{"compound": "Hf2NbTiO8", "space_group": "#121", "method": "r²SCAN", "remark": "doubtful", "hole mass (harmonic mean over directions) [m_e]": 4.126}
{"compound": "NaLi3H8N4", "space_group": "C2", "system": "at 3 GPa", "method": "GGA-PBEsol", "remark": "doubtful", "hole mass (harmonic mean over directions) [m_e]": 3.265}
{"compound": "GaN", "system": "+3% isotropic strain within the (0001) plane", "method": "LDA", "hole mass (harmonic mean over directions) [m_e]": 0.361, "energy relative to the unstrained cell [meV/atom]": 25.72, "mean in-plane stress, positive in tension [GPa]": 11.67, "experimental value": "unstrained GaN (P63mc): hole mass 0.6 m_e (density-of-states)"}
{"compound": "In2GaAlP4", "space_group": "#160", "system": "-1.2% axial strain in the [11-20] direction", "method": "GGA-PBE", "hole mass (harmonic mean over directions) [m_e]": 0.196, "energy relative to the unstrained cell [meV/atom]": 1.100, "uniaxial stress, positive in tension [GPa]": -1.225}
{"compound": "AgAuF4", "space_group": "#140", "system": "using the NaAuF4 cell parameters", "method": "GGA-PBE", "hole mass (harmonic mean over directions) [m_e]": 3.180}
{"compound": "cubic perovskite CsCdF3", "space_group": "Pm-3m", "system": "+2.4% uniaxial strain along [001]", "method": "r²SCAN", "remark": "doubtful", "hole mass (harmonic mean over directions) [m_e]": 1.058}
{"compound": "PbBi2SnO6", "space_group": "R3", "system": "-1% biaxial strain in the (10-10) plane", "method": "LDA", "hole mass (harmonic mean over directions) [m_e]": 1.308, "energy relative to the unstrained cell [meV/atom]": 0.592, "mean in-plane stress, positive in tension [GPa]": -0.478}
{"compound": "LiBiO3", "space_group": "#167", "system": "external pressure of 7.5 GPa", "method": "revTPSS", "remark": "doubtful", "hole mass (harmonic mean over directions) [m_e]": 2.414}
{"compound": "LaBiAl2O6", "space_group": "#123", "method": "GGA-PBE", "remark": "doubtful", "hole mass (harmonic mean over directions) [m_e]": 1.237}
{"compound": "InAl2Sb2As", "space_group": "#44", "method": "GGA-PBE", "hole mass (harmonic mean over directions) [m_e]": 0.140}
{"compound": "Si2As2O", "space_group": "#36", "system": "using the Si2P2O cell parameters", "method": "GGA-PBEsol", "hole mass (harmonic mean over directions) [m_e]": 0.423}
{"compound": "Li2TaNbO6", "space_group": "#12", "method": "GGA-PBE", "hole mass (harmonic mean over directions) [m_e]": 1.633, "energy relative to the C2 order [meV/atom]": -0.742}
{"compound": "rhombohedral BaTiO3", "space_group": "R3m", "system": "-1.6% uniaxial strain along [0001]", "method": "GGA-PBEsol", "remark": "doubtful", "hole mass (harmonic mean over directions) [m_e]": 1.216}
{"compound": "WMoO6", "space_group": "#35", "method": "GGA-PBE", "remark": "doubtful", "hole mass (harmonic mean over directions) [m_e]": 1.746}
{"compound": "In2O3", "space_group": "Pbcn", "system": "+1.5% biaxial strain in the (001) plane, other dimensions held", "method": "r²SCAN", "remark": "doubtful", "hole mass (harmonic mean over directions) [m_e]": 2.256}
{"compound": "Pb6SeTe5", "space_group": "#12", "system": "+1.2% isotropic strain within the (100) plane", "method": "GGA-PBE", "remark": "doubtful", "hole mass (harmonic mean over directions) [m_e]": 0.133}
{"compound": "Al4P3As", "space_group": "#160", "system": "shear strain of +4.5% between the [1-100] and [0001] directions", "method": "r2SCAN+D3(BJ)", "hole mass (harmonic mean over directions) [m_e]": 0.366, "energy relative to the unstrained cell [meV/atom]": 6.024, "shear stress [GPa]": 2.087}
{"compound": "YZnGaO4", "space_group": "#160", "system": "+0.8% isotropic strain within the (10-10) plane", "method": "GGA-PBE", "remark": "doubtful", "hole mass (harmonic mean over directions) [m_e]": 1.669}
{"compound": "anhydrite (CaSO4)", "space_group": "Cmcm", "method": "optB88-vdW", "hole mass (harmonic mean over directions) [m_e]": 3.106}
{"compound": "chalcopyrite MgSiP2", "system": "-1.6% axial strain in the [001] direction", "method": "SCAN", "hole mass (harmonic mean over directions) [m_e]": 0.365, "energy relative to the unstrained cell [meV/atom]": 0.687, "uniaxial stress, positive in tension [GPa]": -0.640}
{"compound": "LaPb2TaO6", "space_group": "#12", "method": "GGA-PBE", "hole mass (harmonic mean over directions) [m_e]": 0.877}
{"compound": "Hf2GeSiO8", "space_group": "#82", "method": "LAK", "remark": "doubtful", "hole mass (harmonic mean over directions) [m_e]": 1.508}
{"compound": "SrPbTi2O6", "space_group": "#25", "system": "external pressure of 4 GPa", "method": "GGA-PBE", "remark": "doubtful", "hole mass (harmonic mean over directions) [m_e]": 1.475}
{"compound": "beta-Si3N4", "system": "external pressure of 6 GPa", "method": "GGA-PBE", "hole mass (harmonic mean over directions) [m_e]": 1.031}
{"compound": "MgZnCl4", "space_group": "#115", "system": "-2% axial strain in the [110] direction", "method": "LDA", "remark": "doubtful", "hole mass (harmonic mean over directions) [m_e]": 1.685}
{"compound": "Al3P2As", "space_group": "#44", "method": "r2SCAN+D3(BJ)", "hole mass (harmonic mean over directions) [m_e]": 0.363}
{"compound": "RbKAl2H8", "space_group": "#65", "method": "rVV10", "hole mass (harmonic mean over directions) [m_e]": 0.940}
{"compound": "CdZn3S2Se2", "space_group": "P3m1", "method": "WC", "hole mass (harmonic mean over directions) [m_e]": 0.318}
{"compound": "Y2GeSiO7", "space_group": "#8", "system": "+1% axial strain in the [001] direction", "method": "WC", "hole mass (harmonic mean over directions) [m_e]": 3.118}
{"compound": "InAlN2", "space_group": "#156", "method": "AM05", "hole mass (harmonic mean over directions) [m_e]": 0.393}
{"compound": "SnSi2O6", "space_group": "C2", "system": "at 6 GPa", "method": "WC", "remark": "doubtful", "hole mass (harmonic mean over directions) [m_e]": 2.748}
{"compound": "MgCdTe2", "space_group": "#156", "system": "external pressure of 4 GPa", "method": "GGA-PBEsol", "hole mass (harmonic mean over directions) [m_e]": 0.315}